First-principles data

We ran HSE06 on Nb on Hf's site next to interstitial F in monoclinic HfO2 (P21/c) (charge +1, spin 1/2, about C1 symmetry, nucleus: O with 3 Hf at 2.06 to 2.15 Å and 1 O at 2.23 Å, 2.23 Å from the atom with the most spin) and found that its local p-channel spin population (PAW-sphere projection) is 0.165 electrons. We ran HSE06 on Cl on O's site next to Si on Al's site in alpha-Al2O3 (R-3c) (charge +1, spin 1/2, about C1 symmetry, nucleus: O with 3 Al at 1.81 to 1.92 Å, 2.46 Å from the atom with the most spin) (remark: this charge is never the stable one) and found that its local p-channel spin population (PAW-sphere projection) is 0.036 electrons. When Ge on Ga's site next to Li on Ga's site in wurtzite GaN (P63mc) (charge 0, spin 1/2, about Cs symmetry, nucleus: N with 3 Ga at 1.94 Å, with the most spin) is calculated with HSE06, the local p-channel spin population (PAW-sphere projection) is 0.520 electrons. We ran HSE06 on the C<sub>O</sub>–Cl<sub>O</sub> complex in β-gallium oxide (C2/m, monoclinic) (charge 0, spin 1/2, on the O site with 3 Ga at a mean 1.91 Å and the O site with 4 Ga at a mean 2.01 Å, about Cs symmetry, nucleus: O with 3 Ga at 1.83 to 1.96 Å, 2.98 Å from the atom with the most spin, mean of 2 alike) (remark: this charge is never the stable one) and found that its local p-channel spin population (PAW-sphere projection) is 0.030 electrons. When Rh<sub>Zr</sub> in m-zirconia (charge 0, spin 1/2, about C1 symmetry, nucleus: O with 1 Rh at 1.97 Å and 2 Zr at 2.17 to 2.21 Å, 1.97 Å from the atom with the most spin) is calculated with HSE06, the local p-channel spin population (PAW-sphere projection) is 0.081 electrons. We ran HSE06 on Hf on Si's site next to Zr on Si's site in α-quartz SiO2 (P3221) (charge -1, spin 1/2, about C1 symmetry, nucleus: O with 2 Si at 1.61 to 1.62 Å, 3.58 Å from the atom with the most spin) (remark: a lower, rearranged state exists) and found that its local p-channel spin population (PAW-sphere projection) is 0.004 electrons. When Sr on Al's site in wurtzite AlN (P63mc) (charge +2, spin 3/2, about Cs symmetry, nucleus: N with 4 Al at 1.87 to 1.89 Å, 2.78 Å from the atom with the most spin) is calculated with HSE06 (remark: the ground state is unsure), the local p-channel spin population (PAW-sphere projection) is 0.053 electrons. When the Al<sub>Mg</sub>–V<sub>Mg</sub> complex in B1 magnesium oxide (charge +1, spin 1, about C2v symmetry, nucleus: O with 5 Mg at 2.14 to 2.23 Å, with the most spin, mean of 2 alike) is calculated with HSE06, the local p-channel spin population (PAW-sphere projection) is 0.635 electrons. When the La<sub>Zr</sub>–Sr<sub>Hf</sub> complex in HfZrO<sub>4</sub> (HZO) (Pc, monoclinic) (polar orthorhombic phase, Hf and Zr in alternate (001) planes, charge 0, spin 1/2, about C1 symmetry, nucleus: O with 1 Zr at 2.03 Å, 1 Hf at 2.07 Å, 1 O at 2.26 Å and 1 La at 2.59 Å, 2.26 Å from the atom with the most spin) is calculated with HSE06 (remark: the defect's images may have set the spin's place), the local p-channel spin population (PAW-sphere projection) is 0.367 electrons. When the B<sub>Si</sub>–B<sub>Si</sub> complex in zircon-type hafnium silicate (charge -1, spin 1/2, about C1 symmetry, nucleus: O with 1 B at 1.63 Å and 2 Hf at 2.31 to 2.32 Å, with the most spin) is calculated with HSE06 (remark: this charge is never the stable one), the local p-channel spin population (PAW-sphere projection) is 0.681 electrons. When S on O's site next to a vacancy of Zn in wurtzite ZnO (P63mc) (charge -1, spin 1/2, about Cs symmetry, nucleus: O with 3 Zn at 1.90 Å, 2.99 Å from the atom with the most spin) is calculated with HSE06 (remark: this charge is never the stable one), the local p-channel spin population (PAW-sphere projection) is 0.087 electrons. When the Al<sub>B</sub>–Al<sub>B</sub> complex in h-boron nitride (P6<sub>3</sub>/mmc, hexagonal) (at the measured lattice, charge +1, spin 1/2, about C2 symmetry, nucleus: N with 1 B at 1.41 Å and 2 Al at 1.80 Å, with the most spin) is calculated with HSE06, the local p-channel spin population (PAW-sphere projection) is 0.475 electrons. We ran HSE06 on Pd on Sn's site in rutile SnO2 (P42/mnm) (charge -1, spin 1/2, about C2h symmetry, nucleus: O with 2 Sn at 1.99 to 2.00 Å and 1 Pd at 2.19 Å, 2.19 Å from the atom with the most spin, mean of 2 alike) and found that its local p-channel spin population (PAW-sphere projection) is 0.100 electrons. We ran HSE06 on Au<sub>Ga</sub> in InGaZnO<sub>4</sub> (IGZO) (P2/m, monoclinic) (Ga and Zn ordered in rows, charge -1, spin 1/2, about Cs symmetry, nucleus: O with 1 Ga at 1.82 Å, 2 Zn at 1.92 to 2.12 Å and 1 Au at 2.26 Å, 2.26 Å from the atom with the most spin, mean of 2 alike) and found that its local p-channel spin population (PAW-sphere projection) is 0.082 electrons. We ran HSE06 on Y on Ti's site next to interstitial H in anatase TiO2 (I41/amd) (charge +1, spin 1/2, about Cs symmetry, nucleus: O with 2 Ti at 2.13 Å and 1 Y at 2.34 Å, with the most spin) (remark: a lower, rearranged state exists) and found that its local p-channel spin population (PAW-sphere projection) is 0.710 electrons. We ran HSE06 on the N<sub>O</sub>–N<sub>O</sub> complex in cubic yttrium oxide (charge -1, spin 1/2, about C2 symmetry, nucleus: N with 4 Y at 2.25 to 2.35 Å, part of the defect and with the most spin, mean of 2 alike) (remark: this charge is never the stable one) and found that its local p-channel spin population (PAW-sphere projection) is 0.315 electrons.